Calculated properties

Within DD-PBE0 on HSE06 geometries, the V_Ge-Si_Ge associate in rutile GeO2 (space group P42/mnm) (charge -3, spin 1/2, about C1 symmetry, nucleus: Ge with 6 O at 1.88 to 1.93 Å, 3.16 Å from the atom with the most spin) (remark: the isotropic part lacks core polarization) is found to have an isotropic ⁷³Ge hyperfine constant of 2.05 MHz and a ⁷³Ge axial hyperfine parameter b (defined by A∥ = a + 2b) of -0.10 MHz.

The V_Ge-P_Ge associate in diamond-cubic Ge (at the measured lattice, charge 0, spin 1/2, about Cs symmetry, nucleus: Ge with 4 Ge at 2.44 to 2.49 Å, 5.86 Å from the atom with the most spin, mean of 2 alike) was studied in PBEsol on HSE06 geometries (remark: probably depends on the cell's size; sensitive to the k-mesh; rough, as it's sensitive to the k-mesh; the isotropic part lacks core polarization), where its isotropic ⁷³Ge hyperfine constant equals -7.49 MHz and its ⁷³Ge axial hyperfine parameter b (defined by A∥ = a + 2b) equals -1.93 MHz.